DFT results

We ran DFT-PBE on a Zn substitutional on Pt in Pt<sub>2</sub>Si<sub>3</sub> (space group P6<sub>3</sub>/mmc, No. 194) (sublattice concentration 1/12) and found that its substitution energy E<sub>sub</sub> is 2.17 eV. We ran DFT (LDA) on a F substitutional on O in AlOCl (aluminum oxychloride) (space group Pmmn, No. 59) (sublattice concentration 1/8) (remark: doubtful: it includes the strain energy of another functional's geometry) and found that its substitution energy E<sub>sub</sub> is 3.53 eV. We ran DFT-PBEsol on a Te substitutional on Sb (site 2 of 5) in In<sub>2</sub>Ga<sub>4</sub>PSb<sub>5</sub> (space group Pm, No. 6) (sublattice concentration 1/10) (remark: doubtful: it includes the strain energy of another functional's geometry) and found that its substitution energy E<sub>sub</sub> is 0.02 eV. When Bi substituting for Sn (site 2 of 2) in Sn3GeO8 (space group Immm) (1 in 6) is calculated with r2SCAN+rVV10 (remark: doubtful: it includes the strain energy of another functional's geometry), the substitution energy E<sub>sub</sub> is 3.57 eV. When a Bi substitutional on Te (site 1 of 4) in ordered Sn<sub>0.2</sub>Ge<sub>0.8</sub>Se<sub>0.2</sub>Te<sub>0.8</sub> (space group Cm, No. 8) (sublattice concentration 1/12) is calculated with MACE-MPA-0 (machine-learned potential), the substitution energy E<sub>sub</sub> is 0.90 eV. When a S substitutional on Se in CdHg<sub>2</sub>SeTe<sub>2</sub> (space group P3m1, No. 156) (sublattice concentration 1/4) is calculated with DFT-PBEsol, the substitution energy E<sub>sub</sub> is 0.17 eV. When a Si substitutional on Sb in LiSrSb (space group Pnma, No. 62) (sublattice concentration 1/8) is calculated with PBE+D3 (remark: doubtful: it includes the strain energy of another functional's geometry), the substitution energy E<sub>sub</sub> is 2.35 eV. When a Hg substitutional on Ga in GaAl<sub>2</sub>N<sub>3</sub> (space group Cmc2<sub>1</sub>, No. 36) (sublattice concentration 1/4) is calculated with PET-OMat-S (machine-learned potential), the substitution energy E<sub>sub</sub> is 5.03 eV.